{"formula": "CaTiO3 in the perovskite structure with 6 Nd and 6 Al substituting for Ca and Ti, respectively, per 8 f.u.", "case": "single SQS, unstressed, space group Pm", "xc": "DD-PBE0 on r²SCAN+rVV10 geometries", "remark": "not checked against measurements; 4f levels left out", "calculated band gap [eV]": 4.8}
{"formula": "single-layer SiSe with the SnS-type structure", "case": "structural relaxation initialized in a polar state", "xc": "r²SCAN+rVV10", "remark": "not checked against measurements; another form is lower than the polar one", "calculated band gap [eV]": 1.5}
{"formula": "polar orthorhombic (Pca21) ZrO2 with Ce on 12.5% of the cation sites", "case": "(111) film at +2% biaxial strain, one quasi-random Zr28Ce4O64 cell, lowest unconstrained path found for polarization reversal in 32 formula units", "xc": "HSE06 on r²SCAN+rVV10 geometries", "calculated band gap (at the transition state) [eV]": 3.9}
{"formula": "Al-doped, O-deficient tetragonal Hf0.75Zr0.25O2 (P42/nmc) with Al on 6.25% of cation sites and compensating vacancies on 1.56% of O sites", "case": "fully relaxed, single Hf23Zr7Al2O63 SQS", "xc": "hybrid DFT (HSE06)", "remark": "not checked against measurements; the tetragonal cell is distorted, and is tetragonal only on average", "calculated band gap (counting any defect levels) [eV]": 5.9}